Calculated properties

vdW-DF-C09 gives Sc6PSb5 (C2/m) (remark: doubtful: it includes the strain energy of another functional's geometry) an E$_{form}$ of -1.08 eV per atom.

DFT-PBEsol gives MgAlGaHfO$_6$ (R3) a bulk modulus B of 188 GPa.